Computed values

When gaseous W(CO)4(OH2) (name: aquatetracarbonyltungsten) is calculated with binary-encounter-Bethe (BEB) theory on G0W0 levels//ωB97X-D3(BJ) (remark: not checked against measurements), the Maxwell-averaged electron ionisation rate coefficient ⟨σv⟩ at Te = 2 eV is 1.6e-15 m³/s, the Maxwell-averaged electron ionisation rate coefficient ⟨σv⟩ at Te = 3 eV is 8.1e-15 m³/s, the Maxwell-averaged electron ionisation rate coefficient ⟨σv⟩ at Te = 5 eV is 3.7e-14 m³/s and the Maxwell-averaged electron ionisation rate coefficient ⟨σv⟩ at Te = 10 eV is 1.6e-13 m³/s.
When gaseous Mg(iPr)Cl (name: chloro(isopropyl)magnesium) is calculated with binary-encounter-Bethe (BEB) theory on G0W0 levels//ωB97X-D3(BJ) (remark: not checked against measurements), the Maxwell-averaged electron ionisation rate coefficient ⟨σv⟩ at Te = 2 eV is 4.9e-16 m³/s, the Maxwell-averaged electron ionisation rate coefficient ⟨σv⟩ at Te = 3 eV is 3.8e-15 m³/s, the Maxwell-averaged electron ionisation rate coefficient ⟨σv⟩ at Te = 5 eV is 2.4e-14 m³/s and the Maxwell-averaged electron ionisation rate coefficient ⟨σv⟩ at Te = 10 eV is 1.2e-13 m³/s.
We ran binary-encounter-Bethe (BEB) theory on G0W0 levels//ωB97X-D3(BJ) on gaseous GeMe(SiH3) (name: methyl(silyl)germanium) (remark: not checked against measurements) and found that its Maxwell-averaged electron ionisation rate coefficient ⟨σv⟩ at Te = 2 eV is 7.6e-16 m³/s, its Maxwell-averaged electron ionisation rate coefficient ⟨σv⟩ at Te = 3 eV is 4.8e-15 m³/s, its Maxwell-averaged electron ionisation rate coefficient ⟨σv⟩ at Te = 5 eV is 2.5e-14 m³/s and its Maxwell-averaged electron ionisation rate coefficient ⟨σv⟩ at Te = 10 eV is 1.1e-13 m³/s.
We ran binary-encounter-Bethe (BEB) theory on G0W0 levels//ωB97X-D3(BJ) on gaseous Ge(vinyl)4 (name: tetravinylgermane) (remark: not checked against measurements) and found that its Maxwell-averaged electron ionisation rate coefficient ⟨σv⟩ at Te = 2 eV is 7.4e-16 m³/s, its Maxwell-averaged electron ionisation rate coefficient ⟨σv⟩ at Te = 3 eV is 5.8e-15 m³/s, its Maxwell-averaged electron ionisation rate coefficient ⟨σv⟩ at Te = 5 eV is 3.7e-14 m³/s and its Maxwell-averaged electron ionisation rate coefficient ⟨σv⟩ at Te = 10 eV is 1.8e-13 m³/s.
When gaseous Sc(iPr)Cl2 (name: dichloro(isopropyl)scandium) is calculated with binary-encounter-Bethe (BEB) theory on Hartree-Fock orbitals with an ωB97M-V threshold (remark: not checked against measurements), the Maxwell-averaged electron ionisation rate coefficient ⟨σv⟩ at Te = 2 eV is 4.2e-16 m³/s, the Maxwell-averaged electron ionisation rate coefficient ⟨σv⟩ at Te = 3 eV is 3.4e-15 m³/s, the Maxwell-averaged electron ionisation rate coefficient ⟨σv⟩ at Te = 5 eV is 2.3e-14 m³/s and the Maxwell-averaged electron ionisation rate coefficient ⟨σv⟩ at Te = 10 eV is 1.2e-13 m³/s.
When gaseous FeCpCl(CO)2 (name: dicarbonylchloro(cyclopentadienyl)iron) is calculated with binary-encounter-Bethe (BEB) theory on Hartree-Fock orbitals with an ωB97M-V threshold (remark: not checked against measurements), the Maxwell-averaged electron ionisation rate coefficient ⟨σv⟩ at Te = 2 eV is 6e-16 m³/s, the Maxwell-averaged electron ionisation rate coefficient ⟨σv⟩ at Te = 3 eV is 4.3e-15 m³/s, the Maxwell-averaged electron ionisation rate coefficient ⟨σv⟩ at Te = 5 eV is 2.6e-14 m³/s and the Maxwell-averaged electron ionisation rate coefficient ⟨σv⟩ at Te = 10 eV is 1.3e-13 m³/s.
When gaseous ScCl3(AsH3) (name: (arsine)trichloroscandium) is calculated with binary-encounter-Bethe (BEB) theory on G0W0 levels//ωB97X-D3(BJ) (remark: not checked against measurements), the Maxwell-averaged electron ionisation rate coefficient ⟨σv⟩ at Te = 2 eV is 4e-16 m³/s, the Maxwell-averaged electron ionisation rate coefficient ⟨σv⟩ at Te = 3 eV is 3.9e-15 m³/s, the Maxwell-averaged electron ionisation rate coefficient ⟨σv⟩ at Te = 5 eV is 2.7e-14 m³/s and the Maxwell-averaged electron ionisation rate coefficient ⟨σv⟩ at Te = 10 eV is 1.4e-13 m³/s.
We ran binary-encounter-Bethe (BEB) theory on Hartree-Fock orbitals with an ωB97M-V threshold on gaseous Pt(MeCp)HMe2 (name: hydridodimethyl(methylcyclopentadienyl)platinum) (remark: not checked against measurements) and found that its Maxwell-averaged electron ionisation rate coefficient ⟨σv⟩ at Te = 2 eV is 1e-15 m³/s, its Maxwell-averaged electron ionisation rate coefficient ⟨σv⟩ at Te = 3 eV is 6.5e-15 m³/s, its Maxwell-averaged electron ionisation rate coefficient ⟨σv⟩ at Te = 5 eV is 3.7e-14 m³/s and its Maxwell-averaged electron ionisation rate coefficient ⟨σv⟩ at Te = 10 eV is 1.8e-13 m³/s.
We ran binary-encounter-Bethe (BEB) theory on Hartree-Fock orbitals with an ωB97M-V threshold on gaseous FeCl2(CO)2 (name: dicarbonyldichloroiron) (remark: not checked against measurements) and found that its Maxwell-averaged electron ionisation rate coefficient ⟨σv⟩ at Te = 2 eV is 2.3e-16 m³/s, its Maxwell-averaged electron ionisation rate coefficient ⟨σv⟩ at Te = 3 eV is 2.1e-15 m³/s and its Maxwell-averaged electron ionisation rate coefficient ⟨σv⟩ at Te = 5 eV is 1.5e-14 m³/s.
We ran binary-encounter-Bethe (BEB) theory on Hartree-Fock orbitals with an ωB97M-V threshold on gaseous Co(MeCp)(C4H6) (name: (butadiene)(methylcyclopentadienyl)cobalt) (remark: not checked against measurements; its ionization threshold is unsure) and found that its Maxwell-averaged electron ionisation rate coefficient ⟨σv⟩ at Te = 2 eV is 1.2e-15 m³/s, its Maxwell-averaged electron ionisation rate coefficient ⟨σv⟩ at Te = 3 eV is 6.9e-15 m³/s, its Maxwell-averaged electron ionisation rate coefficient ⟨σv⟩ at Te = 5 eV is 3.6e-14 m³/s and its Maxwell-averaged electron ionisation rate coefficient ⟨σv⟩ at Te = 10 eV is 1.7e-13 m³/s.
We ran binary-encounter-Bethe (BEB) theory on Hartree-Fock orbitals with an ωB97M-V threshold on gaseous HfF(NMe2)3 (name: tris(dimethylamido)fluorohafnium) (remark: not checked against measurements) and found that its Maxwell-averaged electron ionisation rate coefficient ⟨σv⟩ at Te = 2 eV is 1e-15 m³/s, its Maxwell-averaged electron ionisation rate coefficient ⟨σv⟩ at Te = 3 eV is 6.4e-15 m³/s and its Maxwell-averaged electron ionisation rate coefficient ⟨σv⟩ at Te = 5 eV is 3.7e-14 m³/s.
When gaseous OsOCl4 (name: tetrachlorooxoosmium) is calculated with binary-encounter-Bethe (BEB) theory on G0W0 levels//ωB97X-D3(BJ) (remark: not checked against measurements), the Maxwell-averaged electron ionisation rate coefficient ⟨σv⟩ at Te = 2 eV is 3.6e-16 m³/s, the Maxwell-averaged electron ionisation rate coefficient ⟨σv⟩ at Te = 3 eV is 3.5e-15 m³/s, the Maxwell-averaged electron ionisation rate coefficient ⟨σv⟩ at Te = 5 eV is 2.5e-14 m³/s and the Maxwell-averaged electron ionisation rate coefficient ⟨σv⟩ at Te = 10 eV is 1.4e-13 m³/s.
We ran binary-encounter-Bethe (BEB) theory on G0W0 levels//ωB97X-D3(BJ) on gaseous BH2(OEt) (name: ethoxyborane) (remark: not checked against measurements) and found that its Maxwell-averaged electron ionisation rate coefficient ⟨σv⟩ at Te = 2 eV is 1.1e-16 m³/s, its Maxwell-averaged electron ionisation rate coefficient ⟨σv⟩ at Te = 3 eV is 1.2e-15 m³/s, its Maxwell-averaged electron ionisation rate coefficient ⟨σv⟩ at Te = 5 eV is 9.8e-15 m³/s and its Maxwell-averaged electron ionisation rate coefficient ⟨σv⟩ at Te = 10 eV is 6e-14 m³/s.
We ran binary-encounter-Bethe (BEB) theory on G0W0 levels//ωB97X-D3(BJ) on gaseous AlH3(NMe3) (name: trihydrido(trimethylamine)aluminium) (remark: not checked against measurements) and found that its Maxwell-averaged electron ionisation rate coefficient ⟨σv⟩ at Te = 2 eV is 4.3e-16 m³/s, its Maxwell-averaged electron ionisation rate coefficient ⟨σv⟩ at Te = 3 eV is 3.5e-15 m³/s, its Maxwell-averaged electron ionisation rate coefficient ⟨σv⟩ at Te = 5 eV is 2.2e-14 m³/s and its Maxwell-averaged electron ionisation rate coefficient ⟨σv⟩ at Te = 10 eV is 1.1e-13 m³/s.
We ran binary-encounter-Bethe (BEB) theory on G0W0 levels//ωB97X-D3(BJ) on gaseous CoHCl (name: chlorohydridocobalt) (remark: not checked against measurements) and found that its Maxwell-averaged electron ionisation rate coefficient ⟨σv⟩ at Te = 2 eV is 1.6e-16 m³/s, its Maxwell-averaged electron ionisation rate coefficient ⟨σv⟩ at Te = 3 eV is 1.4e-15 m³/s, its Maxwell-averaged electron ionisation rate coefficient ⟨σv⟩ at Te = 5 eV is 9.8e-15 m³/s and its Maxwell-averaged electron ionisation rate coefficient ⟨σv⟩ at Te = 10 eV is 5.1e-14 m³/s.
When gaseous Ru(CO)2(tBu-dad) (name: dicarbonyl(1,4-di-tert-butyl-1,4-diazabutadiene)ruthenium) is calculated with binary-encounter-Bethe (BEB) theory on Hartree-Fock orbitals with an ωB97M-V threshold (remark: not checked against measurements; a ground state's spin is unsure), the Maxwell-averaged electron ionisation rate coefficient ⟨σv⟩ at Te = 2 eV is 1.4e-15 m³/s, the Maxwell-averaged electron ionisation rate coefficient ⟨σv⟩ at Te = 3 eV is 8e-15 m³/s, the Maxwell-averaged electron ionisation rate coefficient ⟨σv⟩ at Te = 5 eV is 4.7e-14 m³/s and the Maxwell-averaged electron ionisation rate coefficient ⟨σv⟩ at Te = 10 eV is 2.5e-13 m³/s.
When gaseous HfClBr3 (name: tribromochlorohafnium) is calculated with binary-encounter-Bethe (BEB) theory on G0W0 levels//ωB97X-D3(BJ) (remark: not checked against measurements), the Maxwell-averaged electron ionisation rate coefficient ⟨σv⟩ at Te = 2 eV is 4.6e-16 m³/s, the Maxwell-averaged electron ionisation rate coefficient ⟨σv⟩ at Te = 3 eV is 4.4e-15 m³/s, the Maxwell-averaged electron ionisation rate coefficient ⟨σv⟩ at Te = 5 eV is 3e-14 m³/s and the Maxwell-averaged electron ionisation rate coefficient ⟨σv⟩ at Te = 10 eV is 1.5e-13 m³/s.
We ran binary-encounter-Bethe (BEB) theory on Hartree-Fock orbitals with an ωB97M-V threshold on gaseous BH(OH)2 (name: dihydroxyborane) (remark: not checked against measurements) and found that its Maxwell-averaged electron ionisation rate coefficient ⟨σv⟩ at Te = 2 eV is 3.4e-17 m³/s, its Maxwell-averaged electron ionisation rate coefficient ⟨σv⟩ at Te = 3 eV is 4.3e-16 m³/s, its Maxwell-averaged electron ionisation rate coefficient ⟨σv⟩ at Te = 5 eV is 4e-15 m³/s and its Maxwell-averaged electron ionisation rate coefficient ⟨σv⟩ at Te = 10 eV is 2.7e-14 m³/s.
When gaseous Si(SiMe3)Cl2 (name: dichloro(trimethylsilyl)silicon) is calculated with binary-encounter-Bethe (BEB) theory on G0W0 levels//ωB97X-D3(BJ) (remark: not checked against measurements), the Maxwell-averaged electron ionisation rate coefficient ⟨σv⟩ at Te = 2 eV is 7e-16 m³/s, the Maxwell-averaged electron ionisation rate coefficient ⟨σv⟩ at Te = 3 eV is 5.4e-15 m³/s, the Maxwell-averaged electron ionisation rate coefficient ⟨σv⟩ at Te = 5 eV is 3.4e-14 m³/s and the Maxwell-averaged electron ionisation rate coefficient ⟨σv⟩ at Te = 10 eV is 1.7e-13 m³/s.
When gaseous SiF (name: fluorosilylidyne radical) is calculated with binary-encounter-Bethe (BEB) theory on G0W0 levels//ωB97X-D3(BJ) (remark: not checked against measurements), the Maxwell-averaged electron ionisation rate coefficient ⟨σv⟩ at Te = 2 eV is 4.5e-16 m³/s, the Maxwell-averaged electron ionisation rate coefficient ⟨σv⟩ at Te = 3 eV is 2.3e-15 m³/s, the Maxwell-averaged electron ionisation rate coefficient ⟨σv⟩ at Te = 5 eV is 1e-14 m³/s and the Maxwell-averaged electron ionisation rate coefficient ⟨σv⟩ at Te = 10 eV is 4e-14 m³/s.
When gaseous AlMe2(OiPr) (name: isopropoxodimethylaluminium (DMAI)) is calculated with binary-encounter-Bethe (BEB) theory on G0W0 levels//ωB97X-D3(BJ) (remark: not checked against measurements), the Maxwell-averaged electron ionisation rate coefficient ⟨σv⟩ at Te = 2 eV is 3.7e-16 m³/s, the Maxwell-averaged electron ionisation rate coefficient ⟨σv⟩ at Te = 3 eV is 3.5e-15 m³/s, the Maxwell-averaged electron ionisation rate coefficient ⟨σv⟩ at Te = 5 eV is 2.5e-14 m³/s and the Maxwell-averaged electron ionisation rate coefficient ⟨σv⟩ at Te = 10 eV is 1.4e-13 m³/s.
When gaseous LaH(iPr)2 (name: hydridodiisopropyllanthanum) is calculated with binary-encounter-Bethe (BEB) theory on Hartree-Fock orbitals with an ωB97M-V threshold (remark: not checked against measurements), the Maxwell-averaged electron ionisation rate coefficient ⟨σv⟩ at Te = 2 eV is 1.7e-15 m³/s, the Maxwell-averaged electron ionisation rate coefficient ⟨σv⟩ at Te = 3 eV is 9e-15 m³/s, the Maxwell-averaged electron ionisation rate coefficient ⟨σv⟩ at Te = 5 eV is 4.3e-14 m³/s and the Maxwell-averaged electron ionisation rate coefficient ⟨σv⟩ at Te = 10 eV is 1.9e-13 m³/s.
When gaseous SiF2(OH)2 (name: difluorodihydroxysilane) is calculated with binary-encounter-Bethe (BEB) theory on G0W0 levels//ωB97X-D3(BJ) (remark: not checked against measurements), the Maxwell-averaged electron ionisation rate coefficient ⟨σv⟩ at Te = 2 eV is 3.1e-17 m³/s, the Maxwell-averaged electron ionisation rate coefficient ⟨σv⟩ at Te = 3 eV is 4.6e-16 m³/s, the Maxwell-averaged electron ionisation rate coefficient ⟨σv⟩ at Te = 5 eV is 4.9e-15 m³/s and the Maxwell-averaged electron ionisation rate coefficient ⟨σv⟩ at Te = 10 eV is 3.7e-14 m³/s.
We ran binary-encounter-Bethe (BEB) theory on Hartree-Fock orbitals with an ωB97M-V threshold on gaseous SbMe2(NEtMe) (name: (ethylmethylamido)dimethylantimony) (remark: not checked against measurements) and found that its Maxwell-averaged electron ionisation rate coefficient ⟨σv⟩ at Te = 2 eV is 9.5e-16 m³/s, its Maxwell-averaged electron ionisation rate coefficient ⟨σv⟩ at Te = 3 eV is 5.9e-15 m³/s, its Maxwell-averaged electron ionisation rate coefficient ⟨σv⟩ at Te = 5 eV is 3.2e-14 m³/s and its Maxwell-averaged electron ionisation rate coefficient ⟨σv⟩ at Te = 10 eV is 1.5e-13 m³/s.
We ran binary-encounter-Bethe (BEB) theory on G0W0 levels//ωB97X-D3(BJ) on gaseous LuCl3 (name: lutetium trichloride) (remark: not checked against measurements) and found that its Maxwell-averaged electron ionisation rate coefficient ⟨σv⟩ at Te = 2 eV is 2.5e-16 m³/s, its Maxwell-averaged electron ionisation rate coefficient ⟨σv⟩ at Te = 3 eV is 2.5e-15 m³/s, its Maxwell-averaged electron ionisation rate coefficient ⟨σv⟩ at Te = 5 eV is 1.8e-14 m³/s and its Maxwell-averaged electron ionisation rate coefficient ⟨σv⟩ at Te = 10 eV is 9.9e-14 m³/s.
We ran binary-encounter-Bethe (BEB) theory on G0W0 levels//ωB97X-D3(BJ) on gaseous IrClBr3 (name: tribromochloroiridium) (remark: not checked against measurements; a ground state's spin is unsure) and found that its Maxwell-averaged electron ionisation rate coefficient ⟨σv⟩ at Te = 2 eV is 7.3e-16 m³/s, its Maxwell-averaged electron ionisation rate coefficient ⟨σv⟩ at Te = 3 eV is 5.9e-15 m³/s, its Maxwell-averaged electron ionisation rate coefficient ⟨σv⟩ at Te = 5 eV is 3.6e-14 m³/s and its Maxwell-averaged electron ionisation rate coefficient ⟨σv⟩ at Te = 10 eV is 1.8e-13 m³/s.
When gaseous AlH2(CF3) (name: dihydrido(trifluoromethyl)aluminium) is calculated with binary-encounter-Bethe (BEB) theory on G0W0 levels//ωB97X-D3(BJ) (remark: not checked against measurements), the Maxwell-averaged electron ionisation rate coefficient ⟨σv⟩ at Te = 2 eV is 7.7e-17 m³/s, the Maxwell-averaged electron ionisation rate coefficient ⟨σv⟩ at Te = 3 eV is 8.7e-16 m³/s, the Maxwell-averaged electron ionisation rate coefficient ⟨σv⟩ at Te = 5 eV is 7.3e-15 m³/s and the Maxwell-averaged electron ionisation rate coefficient ⟨σv⟩ at Te = 10 eV is 4.7e-14 m³/s.
We ran binary-encounter-Bethe (BEB) theory on Hartree-Fock orbitals with an ωB97M-V threshold on gaseous SbCl2(OiPr) (name: dichloro(isopropoxo)antimony) (remark: not checked against measurements) and found that its Maxwell-averaged electron ionisation rate coefficient ⟨σv⟩ at Te = 2 eV is 3e-16 m³/s, its Maxwell-averaged electron ionisation rate coefficient ⟨σv⟩ at Te = 3 eV is 2.9e-15 m³/s, its Maxwell-averaged electron ionisation rate coefficient ⟨σv⟩ at Te = 5 eV is 2.2e-14 m³/s and its Maxwell-averaged electron ionisation rate coefficient ⟨σv⟩ at Te = 10 eV is 1.2e-13 m³/s.
We ran binary-encounter-Bethe (BEB) theory on G0W0 levels//ωB97X-D3(BJ) on gaseous Si(NH2)(OMe)3 (name: aminotrimethoxysilane) (remark: not checked against measurements) and found that its Maxwell-averaged electron ionisation rate coefficient ⟨σv⟩ at Te = 2 eV is 3.2e-16 m³/s, its Maxwell-averaged electron ionisation rate coefficient ⟨σv⟩ at Te = 3 eV is 3e-15 m³/s, its Maxwell-averaged electron ionisation rate coefficient ⟨σv⟩ at Te = 5 eV is 2.1e-14 m³/s and its Maxwell-averaged electron ionisation rate coefficient ⟨σv⟩ at Te = 10 eV is 1.2e-13 m³/s.
When gaseous Ir(CO)3(NO) (name: tricarbonyl(nitrosyl)iridium) is calculated with binary-encounter-Bethe (BEB) theory on G0W0 levels//ωB97X-D3(BJ) (remark: not checked against measurements), the Maxwell-averaged electron ionisation rate coefficient ⟨σv⟩ at Te = 2 eV is 5.6e-16 m³/s, the Maxwell-averaged electron ionisation rate coefficient ⟨σv⟩ at Te = 3 eV is 3.8e-15 m³/s, the Maxwell-averaged electron ionisation rate coefficient ⟨σv⟩ at Te = 5 eV is 2.3e-14 m³/s and the Maxwell-averaged electron ionisation rate coefficient ⟨σv⟩ at Te = 10 eV is 1.1e-13 m³/s.
We ran binary-encounter-Bethe (BEB) theory on G0W0 levels//ωB97X-D3(BJ) on gaseous WBr2 (name: tungsten dibromide) (remark: not checked against measurements) and found that its Maxwell-averaged electron ionisation rate coefficient ⟨σv⟩ at Te = 2 eV is 7.7e-16 m³/s, its Maxwell-averaged electron ionisation rate coefficient ⟨σv⟩ at Te = 3 eV is 5.4e-15 m³/s, its Maxwell-averaged electron ionisation rate coefficient ⟨σv⟩ at Te = 5 eV is 3e-14 m³/s and its Maxwell-averaged electron ionisation rate coefficient ⟨σv⟩ at Te = 10 eV is 1.3e-13 m³/s.
We ran binary-encounter-Bethe (BEB) theory on Hartree-Fock orbitals with an ωB97M-V threshold on gaseous Te(NEt2)(OH) (name: (diethylamido)(hydroxo)tellurium) (remark: not checked against measurements) and found that its Maxwell-averaged electron ionisation rate coefficient ⟨σv⟩ at Te = 2 eV is 8.2e-16 m³/s, its Maxwell-averaged electron ionisation rate coefficient ⟨σv⟩ at Te = 3 eV is 5.1e-15 m³/s, its Maxwell-averaged electron ionisation rate coefficient ⟨σv⟩ at Te = 5 eV is 2.8e-14 m³/s and its Maxwell-averaged electron ionisation rate coefficient ⟨σv⟩ at Te = 10 eV is 1.4e-13 m³/s.